According to r²SCAN+rVV10, Ta2CS2 [P3m1] has a formation energy of -1.10 eV/atom. At the r2SCAN level, TaSi4N7 [F-43m] shows a volume of 11.3 Å³/atom. According to r2SCAN, Ba2 Bi1 Cu1 O18 Sr3 Ti5 [P3, No. 143] has a formation energy of -2.98 eV/atom. According to the study of doping limits (r²SCAN+rVV10, against HSE06's band edges), AgZnSeBr [Pca21] has a p-type doping limit above the valence-band top of 0.36 eV, a n-type doping limit below the conduction-band bottom of 1.09 eV and a lower doping limit of 0.36 eV. At the r2SCAN level, B2 H1 Mo1 Te1 Ti4 [C2/m, No. 12] shows a net magnetic moment of 0.00 μB/atom. According to r2SCAN, cubic spinel Zn2GeO4 [Fd-3m] has a shear modulus of 75 GPa and a Young's modulus of 199 GPa. According to r2SCAN, Br1 C8 Sc6 Ta3 [P-3m1, No. 164] has a volume of 12.9 Å³/atom. According to r2SCAN, Hg5Zn3S8 [I-4m2] has a binding energy of a hydrogen-like donor of 4.2 meV, an orbital radius of a hydrogen-like donor of 101.2 Å and a static permittivity that screens a point charge of 17.0. At the r2SCAN level, Li1 O8 Ti4 Zn1 [F-43m, No. 216] (remark: the magnetic order is undecided) shows a largest atomic moment of 0.39 μB, a magnetisation of 0.19 T, a size of the spin polarisation at Fermi level of 59 % and a lead of parallel spins over the best other order of 3 meV per magnetic atom. At the r2SCAN level, Hf4Au2Zn [I4/mmm] shows a calculated band gap of 0.00 eV. At the HSE06 level, Pb15NiS32 [C2] (remark: the magnetic order is undecided) shows a largest atomic moment of 1.52 μB and a magnetisation of 0.02 T. At the r²SCAN+U level, As1 Ba6 Mo5 O24 [P-1, No. 2] shows a formation energy of -2.55 eV/atom. At the HSE06 level, Ag1 As1 Cd1 S3 [P4322, No. 95] shows a volume of 21.4 Å³/atom. At the r²SCAN+rVV10 level, Ge3 Si14 Sn2 [C2221, No. 20] shows a net magnetic moment of 0.00 μB/atom. At the r2SCAN level, As1 Cs1 Ge3 La8 O9 Zn4 [P21/m, No. 11] shows a mean surface energy of the equilibrium shape of 0.61 J/m², a share of the equilibrium shape on its main form of face of 52 %, a flatness of the equilibrium shape of 2.15, an elongation of the equilibrium shape of 1, a sphericity of the equilibrium shape of 0.81 and a formation energy of a 5 nm particle of -2.279 eV per atom. At the r2SCAN level, the (310) surface of LuAsO4 [I41/amd] shows a surface energy of 0.92 J/m2.